crystal  case  theory  remark  ionization potential (IP) [eV]
AsSbSe2Te  sheet, two layers, turned 180°, Se over Te  PBE+D3  doubtful  5.0
SnSSe  freestanding sheet, bilayer, parallel stacking, S over Se  LDA  doubtful  5.8
InGaS2  sheet, two layers, turned 180°, S over Ga  SCAN  doubtful  5.9
GeC  sheet, two layers, parallel, C over C  HSE06  -  5.1
ScBiSe2Te  sheet  PBE+D3(BJ)  doubtful  6.2
Bi₂SSe₂  freestanding sheet, bilayer, parallel stacking, Se over Se  PBE+D3(BJ)  -  5.7
platinum diselenide  freestanding sheet  SCAN  -  5.9
InGaSSe  sheet, two layers, parallel, Se over S  r2SCAN+D3(BJ)  doubtful  6.0
Bi₂Se₂Te  freestanding sheet, bilayer, parallel stacking, Se over Se  LDA  -  5.9
HgGeSe₂  freestanding sheet  PBEsol  doubtful  5.5
Zn2PI  sheet  PBE+D3  doubtful  4.4
ZrSSe  freestanding sheet, bilayer, parallel stacking, S over Zr  PBE+D3(BJ)  doubtful  5.8
tungsten telluride  freestanding sheet  HSE06@PBE  -  4.7
GST124  freestanding sheet, bilayer, one layer rotated by 180°, Te directly above Sb  TPSS  doubtful  4.2
zirconium(IV) sulfide  freestanding sheet, 180°-twisted bilayer with S directly above non-interfacial S  LDA  doubtful  6.4
ordered In₀.₅Ga₀.₅Se  freestanding sheet  r2SCAN+D3(BJ)  doubtful  6.4